{"formula": "ordered Hg0.125Zn0.875Se", "sg": "Pm", "xc": "DFT (PBE)", "electron effective mass m* [mₑ]": 0.07}
{"formula": "Y2SiGeO7", "sg": "Cm", "xc": "DFT-LDA", "electron effective mass m* [mₑ]": 0.47}
{"formula": "ordered SnPI0.75Br0.25", "sg": "Cm", "xc": "DFT (PBEsol)", "electron effective mass m* [mₑ]": 0.44}
{"formula": "Si5C3Ge2", "sg": "C2", "xc": "DFT (PBEsol)", "remark": "doubtful", "electron effective mass m* [mₑ]": 0.25}
{"formula": "PtS2", "sg": "P-3m1", "case": "freestanding sheet, 1L", "xc": "DFT (PBEsol)", "electron effective mass m* [mₑ]": 0.38}
{"formula": "SnSi2Ge3", "sg": "Imm2", "xc": "DFT (PBE)", "remark": "doubtful: the gap is so narrow that the bands may be inverted", "electron effective mass m* [mₑ]": 0.12}
{"formula": "ordered Sn0.5Si0.5Ge2N4", "sg": "Pm", "xc": "DFT-LDA", "electron effective mass m* [mₑ]": 0.31}
{"formula": "InGa2P2As", "sg": "Imm2", "xc": "PBEsol+D3(BJ)", "electron effective mass m* [mₑ]": 0.06}
{"formula": "Li4SeSO8", "sg": "P-1", "xc": "r2SCAN+rVV10", "electron effective mass m* [mₑ]": 1.00}
{"formula": "Al6AsP2Sb3", "sg": "Cm", "xc": "DFT (PBEsol)", "electron effective mass m* [mₑ]": 0.12}
{"formula": "Cs4SnGeCl12", "sg": "R-3m", "xc": "DFT (PBEsol)", "electron effective mass m* [mₑ]": 0.61}
{"formula": "Cs2ZnS2O6", "sg": "R-3m", "xc": "PW91", "electron effective mass m* [mₑ]": 0.54}